- orthorhombic La3RuTe (lanthanum ruthenium telluride) (Pnma, orthorhombic): r²SCAN+rVV10 La 5d projected DOS at the Fermi level (states/eV per La atom) 0.96, La 4f projected DOS at the Fermi level (states/eV per La atom) 0.096, Ru 4d projected DOS at the Fermi level (states/eV per Ru atom) 0.25, Te 5s projected DOS at the Fermi level (states/eV per Te atom) 0.010, Te 5p projected DOS at the Fermi level (states/eV per Te atom) 0.081
- rhombohedral Sc12MoC7 (scandium molybdenum carbide) (R-3, rhombohedral): DFT (r2SCAN) Sc 3d projected DOS at the Fermi level (states/eV per Sc atom) 0.61, Mo 4d projected DOS at the Fermi level (states/eV per Mo atom) 0.89, C 2p projected DOS at the Fermi level (states/eV per C atom) 0.12
- LaAc3N4 (Cmmm): DFT (r2SCAN) La 5d projected DOS at the Fermi level (states/eV per La atom) 0.017, La 4f projected DOS at the Fermi level (states/eV per La atom) 0.001, Ac 6d projected DOS at the Fermi level (states/eV per Ac atom) 0.015, Ac 5f projected DOS at the Fermi level (states/eV per Ac atom) 0.001, N 2p projected DOS at the Fermi level (states/eV per N atom) 0.041
- tetragonal Y2Ni3AuSi4 (yttrium nickel gold silicide) (P-4m2, tetragonal): DFT (r2SCAN) Y 4d projected DOS at the Fermi level (states/eV per Y atom) 0.48, Ni 3d projected DOS at the Fermi level (states/eV per Ni atom) 0.38, Au 5d projected DOS at the Fermi level (states/eV per Au atom) 0.14, Si 3p projected DOS at the Fermi level (states/eV per Si atom) 0.25
- orthorhombic VCoB2 (vanadium cobalt boride) (Pnma, orthorhombic): DFT (r2SCAN) V 3d projected DOS at the Fermi level (states/eV per V atom) 1.12, Co 3d projected DOS at the Fermi level (states/eV per Co atom) 0.95, B 2p projected DOS at the Fermi level (states/eV per B atom) 0.10
- tetragonal intermetallic Mo2Pd3 (I4/mmm, tetragonal): DFT (r2SCAN) Mo 4d projected DOS at the Fermi level (states/eV per Mo atom) 1.33, Pd 4d projected DOS at the Fermi level (states/eV per Pd atom) 0.53
- Au8Sn (Immm): DFT (r2SCAN) Au 5d projected DOS at the Fermi level (states/eV per Au atom) 0.098, Sn 5s projected DOS at the Fermi level (states/eV per Sn atom) 0.14, Sn 5p projected DOS at the Fermi level (states/eV per Sn atom) 0.54
- triclinic intermetallic UNpGa (P-1, triclinic): DFT (r2SCAN) U 6d projected DOS at the Fermi level (states/eV per U atom) 0.25, U 5f projected DOS at the Fermi level (states/eV per U atom) 1.70, Np 6d projected DOS at the Fermi level (states/eV per Np atom) 0.21, Np 5f projected DOS at the Fermi level (states/eV per Np atom) 1.15, Ga 4s projected DOS at the Fermi level (states/eV per Ga atom) 0.020, Ga 4p projected DOS at the Fermi level (states/eV per Ga atom) 0.17
- cubic intermetallic Ni7Pt (Fm-3m, cubic): DFT (r2SCAN) Ni 3d projected DOS at the Fermi level (states/eV per Ni atom) 1.11, Pt 5d projected DOS at the Fermi level (states/eV per Pt atom) 0.44
- monoclinic intermetallic Cr2Fe3Rh4 (C2/m, monoclinic): DFT (r2SCAN) Cr 3d projected DOS at the Fermi level (states/eV per Cr atom) 0.87, Fe 3d projected DOS at the Fermi level (states/eV per Fe atom) 0.69, Rh 4d projected DOS at the Fermi level (states/eV per Rh atom) 0.57
- Sr2Rh3Bi4 (Fmmm): r²SCAN+rVV10 Sr 4d projected DOS at the Fermi level (states/eV per Sr atom) 0.16, Rh 4d projected DOS at the Fermi level (states/eV per Rh atom) 0.60, Bi 6s projected DOS at the Fermi level (states/eV per Bi atom) 0.019, Bi 6p projected DOS at the Fermi level (states/eV per Bi atom) 0.32
- MgIn5 (P-6m2): DFT (r2SCAN) In 5s projected DOS at the Fermi level (states/eV per In atom) 0.13, In 5p projected DOS at the Fermi level (states/eV per In atom) 0.34